DFT results

Formula & System & Theory & ⁶⁹Ga quadrupole coupling constant [MHz] & ∫(ρ↑ − ρ↓) dV over the atom's Voronoi cell [electrons] \\
\hline
gallium nitride & Ca–vacancy complex (Ca$_{Ga}$–Va$_{N}$), charge +1, spin 1/2, about Cs symmetry, nucleus: Ga with 4 N at 1.92 to 1.99 Å, 5.31 Å from the atom with the most spin, mean of 2 alike & DD-PBE0 on HSE06 geometries & 17.6 & 0.004 \\